Simulation summary

When InAl₅As₃Sb₃ [P3m1, trigonal] is calculated with DFT-HSE06, the calculated widest band gap in the vicinity of the Fermi level is 0.483 eV and the calculated HOMO-LUMO energy gap ΔEHL is 0.483 eV.
We ran DFT-PBEsol on the (001) surface plane of MgTbNi [Cmcm, orthorhombic] (t_film = 9.9 Å) and found that its surface energy is 1.23 J m-2.
We ran DFT-r2SCAN on a neutral I vacancy (site 2 of 3) in CsBe2I5 [C2] (32-atom cell) and found that its total magnetization of the cell is 1.004 μB and its max. atomic spin moment ms is 0.251 μB.
When a sheet of LaH2I [P-3m1] (2 layers) is calculated with MS-PBEl, the ionization potential is 6.15 eV.
We ran BEEF-vdW on a neutral missing Ga atom (5-fold site) in Y₂AuCu₄Ga₃ [P4̄m2, tetragonal] (30-atom simulation cell) and found that its N(E) within ~0.4 eV of EF is 0.550 states/eV per atom.
We ran DFT-r2SCAN on Y₄Ni₄Ga [C2/m, monoclinic] and found that its a-axis length is 9.911 Å, its lattice parameter b is 4.056 Å, its lattice parameter c is 9.065 Å, its ρ_calc is 6.349 g/cm³, its average nearest-neighbor distance ⟨dNN⟩ is 2.633 Å and its ∠(a, c) of the conventional cell is 108.6 degrees.
We ran DFT-PBEsol on La₂VRh₃As₄ [C222, orthorhombic] (remark: doubtful: it relaxed to a cell whose proportions differ from the given one's by over 8%) and found that its N(E) within ~0.4 eV of EF is 0.558 states/eV per atom, its spin polarization near the Fermi level is 14.83 % and its max. atomic spin moment ms is 1.528 μB.
When a neutral Pd interstitial in Ti2PdN [P63/mmc] (32-atom cell) is calculated with DFT-HSE06, the N(E) within ~0.4 eV of EF is 0.523 states/eV per atom.
When the (112̄0) surface plane of FePtPdNi [R3m, rhombohedral] (t_film = 5.3 Å) is calculated with DFT-r2SCAN, the surface energy is 1.95 J m-2.
We ran DFT (LDA) on Co2Pd3Ni2 [R3m] and found that its N(E) within ~0.4 eV of EF is 1.315 states/eV per atom, its spin polarization near the Fermi level is -59.88 % and its max. atomic spin moment ms is 1.861 μB.
When Ga substituting for As in CaNi2SiAs [I4mm] (1 in 5) is calculated with r2SCAN+SOC, the N(E) within ~0.4 eV of EF is 0.582 states/eV per atom.
We ran DFT-HSE06 on neutral P on the Cu site (4-fold site) in Zr₂Cu₂P₃ [P1̄, triclinic] (supercell size: 28 atoms, reference: pure elements) (remark: doubtful: it includes the strain energy of another functional's geometry) and found that its formation enthalpy is 2.19 eV.